Calculated properties

We ran r²SCAN+rVV10 with HSE06 band edges on Mo on Mg's site in Mg3CdTe4 (space group P-43m) (an ordered alloy) and found that its zero phonon line (hole capture at charge 0) is 1.99 eV, its relaxation energy (hole capture at charge 0) is 0.19 eV, its mean phonon energy (hole capture at charge 0) is 24 meV, its lower bound on the Huang Rhys factor (hole capture at charge 0) is 8.2, its classical barrier to nonradiative capture (hole capture at charge 0) is 4.15 eV and its emission width at 300 K (hole capture at charge 0) is 0.24 eV.

When aluminum-site zirconium in tetragonal ordered AlSb$_{0.5}$As$_{0.5}$ (space group P-4m2) (an ordered alloy) is calculated with DD-RSH-CAM (remark: this method missed its lab check on levels), the zero phonon line (hole capture at charge 0) is 0.97 eV, the relaxation energy (hole capture at charge 0) is 0.15 eV, the mean phonon energy (hole capture at charge 0) is 28 meV, the lower bound on the Huang Rhys factor (hole capture at charge 0) is 5.3, the classical barrier to nonradiative capture (hole capture at charge 0) is 1.15 eV and the emission peak if radiative (hole capture at charge 0) is 0.82 eV.

We ran r²SCAN with HSE06 band edges on interstitial palladium in zinc-blende boron monophosphide (space group F-43m) (remark: a lower state may be missing) and found that its zero phonon line (electron capture at charge +1) is 1.59 eV.

We ran DD-RSH-CAM on interstitial tungsten in cubic ordered AlSb$_{0.75}$As$_{0.25}$ (space group P-43m) (an ordered alloy) (remark: a lower state may be missing; this method missed its lab check on levels) and found that its zero phonon line (hole capture at charge 0) is 0.78 eV, its relaxation energy (hole capture at charge 0) is 0.11 eV, its mean phonon energy (hole capture at charge 0) is 36 meV, its lower bound on the Huang Rhys factor (hole capture at charge 0) is 3.1, its classical barrier to nonradiative capture (hole capture at charge 0) is 1.00 eV and its emission peak if radiative (hole capture at charge 0) is 0.67 eV.

We ran r²SCAN with HSE06 band edges on oxygen-site selenium in rhombohedral barium titanium oxide and found that its zero phonon line (electron capture at charge +2) is 2.23 eV.

When germanium-site beryllium in alpha-quartz germanium oxide is calculated with DD-RSH-CAM, the zero phonon line (electron capture at charge 0) is 4.35 eV, the relaxation energy (electron capture at charge 0) is 1.52 eV, the mean phonon energy (electron capture at charge 0) is 71 meV, the lower bound on the Huang Rhys factor (electron capture at charge 0) is 21.5, the classical barrier to nonradiative capture (electron capture at charge 0) is 1.31 eV and the emission peak if radiative (electron capture at charge 0) is 2.83 eV.

When aluminum-site copper in luzonite Ga$_{0.75}$Al$_{0.25}$As (an ordered alloy) is calculated with HSE06 (remark: this method missed its lab check on levels), the zero phonon line (electron capture at charge -1) is 0.95 eV, the relaxation energy (electron capture at charge -1) is 0.17 eV, the mean phonon energy (electron capture at charge -1) is 21 meV, the lower bound on the Huang Rhys factor (electron capture at charge -1) is 8.0, the classical barrier to nonradiative capture (electron capture at charge -1) is 0.93 eV and the emission peak if radiative (electron capture at charge -1) is 0.78 eV.

When magnesium-site cerium in normal spinel magnesium aluminium oxide is calculated with HSE06 (remark: not checked against measurements), the zero phonon line (electron capture at charge +2) is 4.56 eV, the relaxation energy (electron capture at charge +2) is 1.17 eV, the mean phonon energy (electron capture at charge +2) is 97 meV, the lower bound on the Huang Rhys factor (electron capture at charge +2) is 12.1, the classical barrier to nonradiative capture (electron capture at charge +2) is 2.45 eV and the emission peak if radiative (electron capture at charge +2) is 3.39 eV.

When interstitial ruthenium in tetragonal zirconium(IV) silicate (ZrSiO$_{4}$) (space group I4$_{1}$/amd) is calculated with r²SCAN with HSE06 band edges (remark: a lower state may be missing; a charge may not be stable), the zero phonon line (hole capture at charge +1) is 3.96 eV, the relaxation energy (hole capture at charge +1) is 1.67 eV, the mean phonon energy (hole capture at charge +1) is 57 meV, the lower bound on the Huang Rhys factor (hole capture at charge +1) is 29.5, the classical barrier to nonradiative capture (hole capture at charge +1) is 0.78 eV and the emission width at 300 K (hole capture at charge +1) is 0.81 eV.

When indium-site tantalum in cubic ordered In$_{0.25}$Al$_{0.75}$P (space group P-43m) (an ordered alloy) is calculated with HSE06, the zero phonon line (hole capture at charge 0) is 1.25 eV, the relaxation energy (hole capture at charge 0) is 0.16 eV, the mean phonon energy (hole capture at charge 0) is 44 meV, the lower bound on the Huang Rhys factor (hole capture at charge 0) is 3.5, the classical barrier to nonradiative capture (hole capture at charge 0) is 1.94 eV and the emission peak if radiative (hole capture at charge 0) is 1.10 eV.

We ran HSE06 on fluorine-site arsenic in rhombohedral yttrium oxide fluoride (space group R-3m) (remark: a charge may not be stable) and found that its zero phonon line (hole capture at charge +1) is 3.32 eV, its relaxation energy (hole capture at charge +1) is 2.25 eV, its emission peak if radiative (hole capture at charge +1) is 1.07 eV and its emission width at 300 K (hole capture at charge +1) is 0.87 eV.

We ran r²SCAN with HSE06 band edges + a polaron self-interaction correction on zirconium-site scandium in ordered Hf$_{0.5}$Zr$_{0.5}$O$_{2}$ (space group Cmmm) (remark: a charge may not be stable; this method missed its lab check on levels) and found that its zero phonon line (electron capture at charge 0) is 4.71 eV, its relaxation energy (electron capture at charge 0) is 1.25 eV, its mean phonon energy (electron capture at charge 0) is 51 meV, its lower bound on the Huang Rhys factor (electron capture at charge 0) is 24.4, its classical barrier to nonradiative capture (electron capture at charge 0) is 2.40 eV and its emission width at 300 K (electron capture at charge 0) is 0.68 eV.